compound & space group & case & method & result \\
\hline
CdZnSSe & Pmm2 & +1.6% uniaxial strain along [001], other dimensions held & DFT (PBE) & average nearest-neighbour interatomic distance 2.476 Å; shortest Se nearest-neighbour distance 2.500 Å; longest Se bond length in the first coordination shell 2.668 Å \\
Ta2NbMoCo8 & P3m1, trigonal & +1.6% uniaxial strain along [0001], other dimensions held & DFT (PBE) & average nearest-neighbour interatomic distance 2.493 Å; shortest Ta nearest-neighbour distance 2.748 Å; longest Ta bond length in the first coordination shell 2.977 Å \\
Ge2SSe & Pmc21 & +3% biaxial strain in the (001) plane, other dimensions held & rev-vdW-DF2 & average nearest-neighbour interatomic distance 2.498 Å; shortest S nearest-neighbour distance 2.430 Å; longest S bond length in the first coordination shell 2.522 Å \\
nickel monoxide & P42/mnm, tetragonal & on the lattice of ZnO & DFT (PBEsol) & average nearest-neighbour interatomic distance 1.954 Å; average distance from the Ni site to its 4 nearest neighbors 1.975 Å \\
tantalum(IV) telluride & - & 2D slab & DFT (LDA) & average nearest-neighbour interatomic distance 2.770 Å; vertical height h between the lowest and highest atoms 3.642 Å; a-axis length 3.615 Å; average distance from the Ta site to its 6 nearest neighbors 2.770 Å \\
theta-aluminium oxide & C2/m, monoclinic & +4.5% uniaxial strain along [010], other dimensions held & DFT (PBE) & average nearest-neighbour interatomic distance 1.817 Å; shortest Al nearest-neighbour distance 1.779 Å; longest Al bond length in the first coordination shell 2.093 Å \\
RbBiO3 & Pm-3m, cubic & -2.4% uniaxial strain along [110], other dimensions held & DFT (PBEsol) & average nearest-neighbour interatomic distance 2.279 Å; shortest Bi nearest-neighbour distance 2.107 Å; longest Bi bond length in the first coordination shell 2.132 Å \\
InGaAs2 & P4/mmm, tetragonal & on the lattice of InGaSb2 & DFT (r2SCAN) & average nearest-neighbour interatomic distance 2.834 Å; average distance from the As site to its 9 nearest neighbors 3.164 Å \\